First-principles data

[transition-state theory on optB88-vdW//r2SCAN+rVV10] pristine Ru(0001), reaction C6H15O3Si* → C6H14O3Si + H* at a full inhibitor layer of trimethoxy(propyl)silane (bound by Si(nPr)(OMe)3 → SiC6H15O3* + ½ H2; 1.9 per nm²), 1.57 nm² supercell (remark: r2SCAN+rVV10 missed its lab check on layers' densities and losses): Arrhenius parameter Ea for the forward rate constant at 250 °C = 0.65 eV, decadic logarithm of the rate constant for the forward step in s⁻¹ at 250 °C = 7.1, lg(k_rev/s⁻¹), T = 250 °C = 6.3, kB T² d ln k_des/dT for the gaseous product at 250 °C = 1.86 eV, common logarithm of k_des in s⁻¹ for the volatile product at 250 °C = 3.8